Computed values

CuAu-I GaAlAs2 by DFT (PBE) -> configurational energy (R3m ordering taken as zero) 0.644 meV/atom
Bi3Sb5 [Cm, #8], Cm-type order, 42% pairs of dissimilar atoms by DFT (r2SCAN) (remark: doubtful: it includes the strain energy of another functional's geometry) -> configurational energy (R3m ordering taken as zero) 10.25 meV/atom
GaAl3As3Sb [Ima2, #46] by hybrid DFT (HSE06) (remark: doubtful: it includes the strain energy of another functional's geometry) -> configurational energy (R3m ordering taken as zero) 2.930 meV/atom
Al2NP [R3m, #160], Pm-type order, 50% pairs of dissimilar atoms by PET-OMat-S (machine-learned potential) -> configurational energy (R3m ordering taken as zero) -0.530 meV/atom